Simulation summary

crystal & system & functional & result \\
\hline
the gas-phase ligand exchange RhHCl2 + SiH4 → RhH2Cl + SiH3Cl & - & ωB97X-D3(BJ) & Rh-H distance (new bond, first product) 1.50 Å; Mayer bond order of the new Rh-H bond in the first product 0.96; Hirshfeld charge of Rh in the first product 0.34 e; length of the newly formed Si–Cl bond in the second product 2.05 Å; Mayer bond index for the Si-Cl bond formed in the second product 1.13; partial atomic charge of silicon in the second product (Hirshfeld method) 0.34 e \\
the reactant complex of the gas-phase abstraction RhH(CO)4 + NH2 → Rh(CO)4 + NH3 & doublet & ωB97X-D3(BJ) & r_Rh–H (bond cleaved in the reaction) 1.58 Å; bond order (Mayer) of the Rh–H bond broken on going from reactants to products 0.78; r_N–H (bond formed during the reaction) 4.47 Å; N-H Mayer bond order (bond formed by the reaction) 0.00 \\